r2SCAN+DMFT on the frontier bands at 600 K, paramagnetic run on SrRu2O6 [P-31m], bands: r2scan, kelvin: 600 finished: paramagnetic-state persistent on-site moment (one Cartesian component) from dynamical mean-field theory on the frontier bands = 2.9 Bohr magnetons
r2SCAN run on Cu5Au3Te [Cmcm] finished: average volume per atom = 16.1 Å³ per atom
HSE06 run on STGS [P321] finished: high-frequency relative permittivity = 3.09, frequency of the lowest Γ-point optical mode = 61 cm-1, frequency of the highest optical mode at the Γ point (LO–TO splitting included) = 1043 cm-1
r2SCAN+rVV10 run on CsZr2BTe2 [P-3m1] finished: magnetic moment = 0.00 μB per atom
r2SCAN+rVV10, without spin-orbit coupling, over all directions run on lithium hexafluorostannate [P-31m] finished: electron band mass = 0.80 m_e
r2SCAN+D4 run on GeSi4As [R-3m] finished: ΔHf = -0.01 eV atom⁻¹
r2SCAN+rVV10 run on SiS2F12 [R-3] finished: magnetic moment = 0.00 μB per atom
r2SCAN+rVV10 run on K2Pt2In [P-3m1] finished: magnetic moment = 0.00 μB per atom
r2SCAN+rVV10 run on Pb8Tb18I18Cl [P-3m1] finished: average volume per atom = 34.9 Å³ per atom
r2SCAN run on K3SrCaY3Mn4O16 [P2_1] finished: highest magnetic moment on any atom = 2.35 Bohr magnetons, magnetic polarization J = 0.00 T, magnetic energy difference ΔE = E_other − EFM (lowest-energy other order) = -1.5 meV per magnetic atom
r2SCAN run on TaCoSi [Pnma], (210) surface, no spin finished: surface energy σ = 2.76 J m⁻²
r2SCAN run on Ag20Bi3RuF32 [I-4] (remark: the magnetic order is undecided) finished: highest magnetic moment on any atom = 3.43 Bohr magnetons, magnetic polarization J = 0.08 T, magnetic energy difference ΔE = E_other − EFM (lowest-energy other order) = 0.0 meV per magnetic atom